Simulation summary

| compound | symmetry | functional | remark | E_f [eV per atom] | lab value |
|---|---|---|---|---|---|
| Ti₄Pt₄PbSi₃ | I-42m | SCAN | doubtful: it includes the strain energy of another functional's geometry | -1.09 | - |
| PdCu2Sn2 | P-6m2 | MS2 | doubtful: it includes the strain energy of another functional's geometry | -0.17 | - |
| Ga2O | P63mc | PBEsol | - | -0.79 | Ga2O (phase not stated): formation enthalpy = -82 kcal/mol (298 K) |
| CaH₄O₂Br₂ | C2/m | LDA | doubtful: it includes the strain energy of another functional's geometry | -1.65 | - |